Relaxed structures from a DFT study of interstitial Ga at the perfect 60° dislocation in Si (Fd-3m)

They can include metastable forms and reference structures, such as a clean host or a free molecule. Learned potentials proposed many of the starting structures, and made any amorphous part.

The defect in the dipole's cell (GaSi576, charge +1), relaxed in r2SCAN:
577
Lattice="18.2425 -18.9558 -1.0481 21.6862 18.9558 0.6063 0 0 15.3992" pbc="T T T"
Si 23.8 -0.408 -0.169
Si 25.926 0.458 -0.15
Si 17.626 -2.762 -0.056
Si 19.826 -16.201 0.012
Si 22.111 -15.402 0.025
Si 15.477 -3.598 0.011
Si 22.099 -3.563 -0.027
Si 24.306 -2.741 -0.004
Si 15.486 -15.431 0.067
Si 15.638 -13.08 0.136
Si 22.275 -13.034 0.074
Si 24.549 -12.272 0.116
Si 17.844 -12.25 0.091
Si 17.89 -9.891 0.109
Si 24.594 -9.877 0.113
Si 20.101 -9.087 0.085
Si 13.5 -6.832 0.148
Si 20.047 -6.724 0.055
Si 26.842 -6.652 0.129
Si 15.642 -5.95 0.09
Si 22.258 -5.928 0.055
Si 11.3 -3.179 0.146
Si 13.542 -9.15 0.177
Si 26.85 -9.078 0.173
Si 29.096 -5.766 0.194
Si 29.095 -3.312 0.152
Si 11.342 -9.878 0.343
Si 10.894 -0.931 0.334
Si 31.537 -2.636 0.357
Si 32.234 -0.33 0.443
Si 9.129 -6.142 0.484
Si 38.806 -0.427 0.517
Si 34.509 0.4 0.519
Si 6.914 -6.782 0.605
Si 9.145 -3.856 0.59
Si 34.952 2.734 0.73
Si 4.992 -2.746 0.757
Si 30.795 3.847 0.897
Si 33.027 6.772 0.881
Si 5.436 -0.411 0.971
Si 7.711 0.309 1.041
Si 1.153 0.412 0.977
Si 30.812 6.133 1
Si 8.401 2.619 1.137
Si 28.598 9.869 1.141
Si 29.049 0.916 1.179
Si 28.64 3.166 1.331
Si 10.843 3.288 1.346
Si 10.842 5.742 1.301
Si 26.436 6.82 1.33
Si 13.09 9.056 1.322
Si 26.399 9.138 1.305
Si 24.304 13.068 1.349
Si 17.676 5.912 1.436
Si 24.293 5.942 1.397
Si 13.095 6.631 1.365
Si 19.887 6.71 1.434
Si 19.837 9.073 1.403
Si 15.344 9.861 1.376
Si 22.048 9.879 1.377
Si 22.098 12.238 1.396
Si 15.393 12.257 1.374
Si 17.668 13.018 1.415
Si 24.459 15.419 1.419
Si 15.622 2.724 1.5
Si 22.303 2.749 1.545
Si 17.829 3.547 1.52
Si 24.449 3.591 1.479
Si 17.838 15.385 1.467
Si 20.123 16.187 1.477
Si 13.976 -0.458 1.679
Si 20.528 -0.415 1.735
Si 16.114 0.388 1.669
Si 22.701 0.407 1.746
Si 27.184 -0.298 1.765
Si 18.76 -15.399 1.948
Si 18.753 -3.57 1.885
Si 14.377 -2.808 1.93
Si 20.936 -2.761 1.876
Si 16.524 -16.238 1.971
Si 18.93 -13.039 2.005
Si 21.169 -12.238 2
Si 21.219 -9.871 2.01
Si 16.797 -9.098 2.04
Si 23.457 -9.082 2.027
Si 16.737 -6.745 2.016
Si 23.418 -6.702 1.991
Si 18.921 -5.929 1.972
Si 25.653 -5.886 2.029
Si 12.365 -3.907 2.05
Si 25.54 -3.502 1.951
Si 27.781 -2.613 2.009
Si 14.579 -12.26 2.069
Si 14.613 -9.924 2.098
Si 27.975 -9.924 2.116
Si 30.231 -6.623 2.143
Si 12.437 -6.189 2.125
Si 32.52 -5.883 2.247
Si 10.238 -9.161 2.307
Si 32.643 -3.498 2.286
Si 34.99 -2.763 2.35
Si 31.179 0.715 2.266
Si 10.231 -6.861 2.369
Si 35.506 -0.433 2.439
Si 8.127 -2.951 2.55
Si 37.775 0.381 2.456
Si 5.866 -5.963 2.553
Si 5.94 -3.636 2.65
Si 33.96 3.617 2.671
Si 10.847 -0.898 2.779
Si 31.757 2.94 2.76
Si 34.059 5.947 2.776
Si 2.193 -0.399 2.902
Si 4.481 0.405 2.94
Si 8.569 -0.669 2.962
Si 4.955 2.742 2.998
Si 29.717 6.832 2.974
Si 29.699 9.135 3.036
Si 7.301 3.464 3.064
Si 7.421 5.855 3.097
Si 27.549 6.059 3.237
Si 9.709 6.597 3.202
Si 11.963 9.899 3.226
Si 25.31 9.936 3.225
Si 12.15 2.623 3.326
Si 14.287 5.875 3.311
Si 16.521 6.691 3.348
Si 23.188 6.733 3.32
Si 16.483 9.072 3.311
Si 23.137 9.086 3.296
Si 18.722 9.859 3.328
Si 18.776 12.227 3.338
Si 25.346 12.262 3.26
Si 21.016 13.028 3.333
Si 25.555 2.801 3.416
Si 14.396 3.493 3.389
Si 27.637 3.736 3.356
Si 21.006 5.918 3.365
Si 21.193 15.388 3.392
Si 23.436 16.219 3.374
Si 12.69 0.305 3.507
Si 18.991 2.748 3.467
Si 21.172 3.56 3.451
Si 17.22 -0.424 3.637
Si 19.383 0.402 3.632
Si 23.918 -0.393 3.687
Si 26.081 0.49 3.685
Si 22.106 -3.556 3.82
Si 17.635 -2.767 3.801
Si 24.321 -2.74 3.844
Si 19.823 -16.197 3.862
Si 15.47 -15.431 3.903
Si 22.106 -15.395 3.874
Si 22.272 -13.029 3.923
Si 17.843 -12.251 3.938
Si 20.102 -9.085 3.933
Si 20.049 -6.721 3.901
Si 15.642 -5.956 3.946
Si 22.262 -5.923 3.902
Si 15.488 -3.602 3.856
Si 11.222 -2.999 3.859
Si 15.633 -13.076 3.974
Si 24.546 -12.267 3.962
Si 17.89 -9.891 3.958
Si 24.593 -9.875 3.961
Si 26.849 -9.078 4.021
Si 26.839 -6.652 3.976
Si 29.089 -5.765 4.037
Si 29.081 -3.315 3.987
Si 13.546 -9.181 4.056
Si 13.514 -6.871 4.052
Si 11.34 -9.901 4.199
Si 31.506 -2.642 4.19
Si 32.072 -0.309 4.201
Si 9.138 -6.096 4.321
Si 34.412 0.41 4.326
Si 6.925 -6.755 4.447
Si 9.137 -3.797 4.414
Si 38.806 -0.432 4.369
Si 5.018 -2.748 4.624
Si 34.928 2.735 4.561
Si 33.019 6.747 4.737
Si 1.135 0.418 4.82
Si 30.805 3.792 4.766
Si 5.539 -0.423 4.862
Si 30.805 6.09 4.86
Si 7.883 0.289 4.979
Si 8.435 2.625 4.997
Si 28.602 9.893 4.985
Si 26.425 6.862 5.129
Si 26.396 9.172 5.128
Si 10.858 3.297 5.204
Si 10.848 5.747 5.155
Si 24.296 5.95 5.239
Si 13.098 6.634 5.215
Si 13.09 9.059 5.171
Si 15.345 9.858 5.228
Si 22.049 9.879 5.229
Si 22.1 12.239 5.249
Si 15.395 12.251 5.226
Si 24.31 13.063 5.211
Si 15.611 2.724 5.347
Si 28.714 3.002 5.302
Si 24.445 3.596 5.325
Si 17.673 5.909 5.287
Si 19.886 6.707 5.287
Si 19.837 9.072 5.255
Si 17.668 13.014 5.265
Si 17.838 15.38 5.315
Si 24.476 15.417 5.283
Si 20.12 16.184 5.326
Si 22.301 2.755 5.388
Si 17.825 3.541 5.37
Si 13.843 -0.503 5.502
Si 16.009 0.376 5.503
Si 20.553 -0.413 5.566
Si 22.718 0.413 5.559
Si 18.76 -3.572 5.739
Si 20.943 -2.76 5.724
Si 27.239 -0.326 5.67
Si 16.507 -16.233 5.814
Si 18.751 -15.402 5.797
Si 23.415 -6.707 5.841
Si 18.931 -5.93 5.823
Si 12.293 -3.738 5.813
Si 25.537 -3.511 5.802
Si 14.379 -2.811 5.768
Si 18.926 -13.042 5.855
Si 14.597 -12.274 5.924
Si 21.166 -12.241 5.851
Si 21.216 -9.873 5.86
Si 16.802 -9.095 5.89
Si 23.455 -9.086 5.877
Si 16.747 -6.741 5.866
Si 12.389 -6.063 5.941
Si 25.649 -5.893 5.88
Si 27.782 -2.642 5.862
Si 14.631 -9.949 5.958
Si 27.975 -9.918 5.965
Si 30.23 -6.616 5.989
Si 10.242 -9.143 6.147
Si 32.519 -5.874 6.091
Si 32.642 -3.483 6.12
Si 10.223 -6.84 6.208
Si 34.988 -2.757 6.191
Si 35.462 -0.421 6.25
Si 31.372 0.66 6.209
Si 37.752 0.386 6.289
Si 29.088 0.892 6.337
Si 5.884 -5.957 6.409
Si 8.188 -2.95 6.423
Si 5.984 -3.628 6.515
Si 34.004 3.626 6.532
Si 31.817 2.939 6.627
Si 34.076 5.952 6.63
Si 2.173 -0.395 6.73
Si 4.442 0.417 6.749
Si 4.954 2.748 6.838
Si 29.711 6.853 6.813
Si 8.771 -0.727 6.92
Si 7.301 3.479 6.904
Si 7.419 5.866 6.942
Si 29.703 9.153 6.877
Si 27.575 3.9 7.122
Si 27.505 6.182 7.055
Si 9.709 6.604 7.05
Si 23.143 9.087 7.146
Si 11.963 9.904 7.075
Si 25.327 9.912 7.087
Si 25.364 12.249 7.116
Si 12.152 2.592 7.185
Si 14.392 3.483 7.242
Si 14.283 5.868 7.162
Si 21.014 5.917 7.216
Si 16.517 6.686 7.199
Si 23.198 6.734 7.169
Si 16.481 9.066 7.162
Si 18.719 9.856 7.178
Si 18.773 12.224 7.188
Si 21.011 13.025 7.182
Si 21.185 15.385 7.239
Si 23.422 16.224 7.215
Si 18.994 2.748 7.315
Si 25.559 2.811 7.251
Si 21.178 3.556 7.302
Si 12.753 0.278 7.43
Si 17.219 -0.42 7.45
Si 23.83 -0.397 7.529
Si 19.395 0.401 7.458
Si 25.965 0.467 7.496
Si 17.626 -2.762 7.643
Si 19.825 -16.201 7.71
Si 22.111 -15.402 7.724
Si 15.477 -3.598 7.71
Si 22.104 -3.559 7.671
Si 24.313 -2.736 7.689
Si 15.484 -15.431 7.767
Si 15.638 -13.08 7.835
Si 22.275 -13.034 7.773
Si 24.549 -12.271 7.815
Si 17.844 -12.249 7.79
Si 17.891 -9.89 7.809
Si 24.594 -9.876 7.812
Si 20.102 -9.085 7.785
Si 13.5 -6.832 7.847
Si 20.049 -6.722 7.754
Si 26.842 -6.651 7.826
Si 15.642 -5.95 7.79
Si 22.261 -5.925 7.753
Si 29.095 -3.31 7.839
Si 11.3 -3.179 7.845
Si 13.542 -9.15 7.876
Si 26.85 -9.077 7.872
Si 29.095 -5.764 7.891
Si 11.342 -9.879 8.043
Si 31.536 -2.644 8.047
Si 10.893 -0.931 8.034
Si 32.229 -0.34 8.122
Si 9.129 -6.142 8.184
Si 38.802 -0.426 8.21
Si 34.503 0.401 8.218
Si 6.914 -6.782 8.305
Si 9.145 -3.856 8.29
Si 34.949 2.736 8.427
Si 4.992 -2.746 8.457
Si 30.8 3.845 8.587
Si 33.028 6.771 8.579
Si 5.437 -0.411 8.67
Si 7.711 0.31 8.741
Si 1.151 0.412 8.673
Si 30.813 6.132 8.698
Si 29.043 0.937 8.769
Si 8.401 2.619 8.836
Si 28.598 9.869 8.84
Si 28.642 3.177 9.03
Si 10.842 3.288 9.045
Si 10.842 5.742 9
Si 26.438 6.82 9.033
Si 13.088 9.058 9.018
Si 26.399 9.138 9.007
Si 24.304 13.068 9.049
Si 17.676 5.912 9.135
Si 24.294 5.942 9.095
Si 13.094 6.632 9.063
Si 19.887 6.71 9.133
Si 19.837 9.073 9.102
Si 15.344 9.86 9.076
Si 22.048 9.878 9.077
Si 22.098 12.237 9.096
Si 15.393 12.255 9.072
Si 17.667 13.019 9.114
Si 24.46 15.419 9.119
Si 15.622 2.724 9.199
Si 22.305 2.75 9.244
Si 17.829 3.547 9.218
Si 24.453 3.59 9.171
Si 17.837 15.387 9.161
Si 20.122 16.187 9.175
Si 13.975 -0.458 9.378
Si 20.535 -0.414 9.431
Si 16.114 0.388 9.367
Si 22.71 0.409 9.438
Si 27.194 -0.288 9.463
Si 18.762 -15.398 9.646
Si 18.754 -3.569 9.584
Si 25.529 -3.501 9.65
Si 14.376 -2.808 9.63
Si 20.937 -2.761 9.573
Si 16.526 -16.236 9.668
Si 18.931 -13.038 9.704
Si 21.17 -12.238 9.699
Si 21.22 -9.87 9.709
Si 16.797 -9.098 9.739
Si 23.458 -9.081 9.727
Si 16.738 -6.744 9.715
Si 23.419 -6.701 9.69
Si 18.922 -5.929 9.671
Si 25.655 -5.887 9.729
Si 12.365 -3.908 9.75
Si 27.781 -2.627 9.701
Si 14.579 -12.261 9.769
Si 14.612 -9.924 9.797
Si 27.974 -9.924 9.815
Si 30.232 -6.626 9.839
Si 12.436 -6.19 9.825
Si 32.521 -5.886 9.946
Si 31.201 0.734 9.944
Si 10.238 -9.163 10.006
Si 32.65 -3.499 9.973
Si 34.996 -2.762 10.048
Si 10.231 -6.862 10.069
Si 35.514 -0.433 10.13
Si 8.126 -2.951 10.249
Si 37.781 0.382 10.153
Si 5.866 -5.963 10.253
Si 5.94 -3.636 10.35
Si 33.962 3.617 10.372
Si 10.847 -0.899 10.479
Si 31.75 2.959 10.47
Si 34.058 5.947 10.476
Si 2.193 -0.399 10.599
Si 4.481 0.405 10.639
Si 8.569 -0.669 10.662
Si 4.955 2.742 10.697
Si 29.717 6.829 10.673
Si 29.698 9.133 10.736
Si 7.301 3.464 10.763
Si 7.42 5.855 10.796
Si 27.551 6.051 10.939
Si 9.709 6.596 10.901
Si 11.963 9.897 10.925
Si 25.309 9.936 10.926
Si 12.15 2.623 11.026
Si 14.286 5.875 11.009
Si 16.52 6.691 11.048
Si 23.188 6.73 11.019
Si 16.483 9.071 11.011
Si 23.137 9.084 10.995
Si 18.722 9.858 11.027
Si 18.776 12.227 11.036
Si 25.346 12.262 10.96
Si 21.016 13.028 11.032
Si 25.547 2.806 11.116
Si 14.396 3.493 11.088
Si 21.171 3.56 11.149
Si 27.638 3.723 11.061
Si 21.005 5.918 11.065
Si 21.193 15.388 11.09
Si 23.436 16.22 11.073
Si 12.69 0.305 11.206
Si 18.99 2.748 11.165
Si 17.22 -0.425 11.334
Si 19.383 0.401 11.327
Si 23.903 -0.397 11.389
Si 26.063 0.496 11.394
Si 22.101 -3.557 11.52
Si 17.634 -2.767 11.5
Si 24.315 -2.741 11.545
Ga 29.234 -0.429 11.48
Si 19.824 -16.197 11.561
Si 15.482 -15.423 11.603
Si 22.106 -15.395 11.573
Si 22.272 -13.03 11.623
Si 17.846 -12.248 11.638
Si 20.103 -9.085 11.633
Si 20.049 -6.72 11.601
Si 15.641 -5.957 11.645
Si 22.262 -5.924 11.602
Si 15.488 -3.602 11.555
Si 11.222 -2.999 11.559
Si 15.636 -13.071 11.674
Si 24.546 -12.269 11.662
Si 17.891 -9.889 11.657
Si 24.591 -9.877 11.66
Si 26.847 -9.083 11.72
Si 26.834 -6.659 11.678
Si 29.092 -5.795 11.745
Si 29.075 -3.333 11.695
Si 13.545 -9.183 11.756
Si 13.513 -6.872 11.752
Si 11.339 -9.903 11.899
Si 31.531 -2.643 11.888
Si 32.142 -0.295 11.906
Si 9.138 -6.097 12.021
Si 34.471 0.425 12.037
Si 6.924 -6.756 12.146
Si 9.137 -3.798 12.114
Si 38.811 -0.432 12.066
Si 5.017 -2.748 12.323
Si 34.941 2.751 12.265
Si 33.017 6.744 12.438
Si 1.138 0.418 12.518
Si 30.795 3.792 12.477
Si 5.538 -0.423 12.561
Si 30.801 6.092 12.563
Si 7.882 0.289 12.679
Si 8.434 2.625 12.697
Si 28.601 9.892 12.684
Si 26.424 6.857 12.829
Si 26.395 9.168 12.827
Si 10.858 3.296 12.904
Si 10.848 5.746 12.854
Si 24.294 5.947 12.94
Si 13.098 6.634 12.915
Si 13.09 9.058 12.87
Si 15.345 9.858 12.928
Si 22.049 9.878 12.928
Si 22.099 12.239 12.948
Si 15.396 12.251 12.925
Si 24.309 13.064 12.91
Si 15.611 2.724 13.046
Si 28.712 2.98 13.012
Si 24.439 3.592 13.031
Si 17.673 5.908 12.987
Si 19.885 6.707 12.986
Si 19.837 9.072 12.954
Si 17.669 13.013 12.964
Si 17.84 15.379 13.014
Si 24.475 15.418 12.982
Si 20.122 16.183 13.025
Si 22.294 2.755 13.088
Si 17.825 3.541 13.069
Si 13.843 -0.504 13.201
Si 16.009 0.376 13.202
Si 20.544 -0.416 13.264
Si 22.705 0.413 13.26
Si 18.758 -3.573 13.438
Si 20.94 -2.762 13.425
Si 27.206 -0.318 13.424
Si 16.512 -16.232 13.515
Si 18.755 -15.401 13.497
Si 23.413 -6.707 13.542
Si 18.929 -5.931 13.522
Si 12.292 -3.739 13.512
Si 25.524 -3.515 13.504
Si 14.379 -2.812 13.467
Si 18.927 -13.041 13.555
Si 14.596 -12.275 13.625
Si 21.167 -12.241 13.551
Si 21.216 -9.873 13.56
Si 16.802 -9.096 13.59
Si 23.456 -9.087 13.578
Si 16.746 -6.742 13.566
Si 12.388 -6.064 13.641
Si 25.649 -5.897 13.583
Si 27.772 -2.648 13.58
Si 14.63 -9.95 13.657
Si 27.975 -9.92 13.666
Si 30.235 -6.625 13.697
Si 10.241 -9.145 13.847
Si 32.521 -5.871 13.789
Si 32.649 -3.477 13.836
Si 10.222 -6.842 13.908
Si 34.997 -2.757 13.893
Si 31.382 0.657 13.919
Si 35.486 -0.425 13.965
Si 37.768 0.385 13.991
Si 5.883 -5.958 14.108
Si 8.188 -2.95 14.123
Si 29.083 0.888 14.124
Si 5.984 -3.627 14.214
Si 34.004 3.624 14.237
Si 31.813 2.944 14.335
Si 34.074 5.951 14.332
Si 2.172 -0.395 14.43
Si 4.441 0.417 14.449
Si 4.953 2.748 14.538
Si 29.707 6.851 14.515
Si 8.771 -0.726 14.619
Si 7.301 3.479 14.604
Si 7.419 5.865 14.642
Si 29.701 9.152 14.577
Si 27.567 3.885 14.828
Si 27.504 6.171 14.753
Si 9.709 6.603 14.75
Si 23.142 9.086 14.846
Si 11.965 9.898 14.778
Si 25.326 9.912 14.784
Si 25.364 12.249 14.815
Si 12.152 2.592 14.885
Si 14.393 3.482 14.942
Si 14.283 5.868 14.862
Si 21.013 5.917 14.915
Si 16.517 6.686 14.899
Si 23.196 6.733 14.87
Si 16.481 9.066 14.861
Si 18.719 9.856 14.878
Si 18.773 12.223 14.888
Si 21.011 13.025 14.882
Si 21.185 15.385 14.939
Si 23.421 16.224 14.915
Si 18.992 2.747 15.015
Si 25.548 2.803 14.959
Si 21.175 3.557 15.004
Si 12.754 0.278 15.13
Si 17.217 -0.42 15.15
Si 19.392 0.4 15.159
